Simulation summary

HSEsol predicts that Ca3TeSeS in Imm2 has an average volume per atom of 26 A^3/atom.

DFT-r2SCAN predicts that Y2FeB6 in Pbam has a bulk modulus B0 of 198 GPa.

r2SCANh predicts that Y8Co4PdSi4I7 in R3m has a ρ_calc of 5.06 g cm⁻³ and a decomposition energy ΔEd (compound minus competing phases) of 78 meV atom⁻¹.

DFT-r2SCAN gives Ta8Au2C7 in P-3m1 a net magnetization of 0.0 μB/atom.

DFT-r2SCAN gives CdB6O10 in P2_13 an E_form of -2.4 eV/atom.

DFT-r2SCAN gives Tm2Ru2Sn in C2/c (remark: 4f levels left out) a theoretical Eg of 0.0 eV.

DFT-r2SCAN gives Y2WC2 in C2/c a ρ_calc of 7.72 g cm⁻³, a cohesive energy per atom of 6.70 eV/atom and a density of states at the Fermi level of 0.46 per eV per atom.

DFT-r2SCAN gives NaHoTi2O6 in Pmn2_1 a donor level depth EC − ED (hydrogenic model) of 5.1 meV, an aB* of a hydrogen-like donor of 19.8 Å and a static relative permittivity εr screening a point charge of 74.8.

r2SCAN+U predicts that Ba6Cm2Mo3O18 in P-1 has an E_form of -2.9 eV/atom.

DFT-r2SCAN predicts that Ba2Au2Ge in Cmcm has a ρ_calc of 7.99 g cm⁻³, a decomposition energy ΔEd (compound minus competing phases) of 62 meV atom⁻¹, a cohesive energy per atom of 3.67 eV/atom and a density of states at the Fermi level of 0.53 per eV per atom.

DFT-r2SCAN predicts that the (100) surface of PON in I212121 has a surface energy σ of 1.3 J/m2.

r2SCAN+D4 gives TaMoTe4 in Pmn21 a bulk modulus B0 of 46 GPa.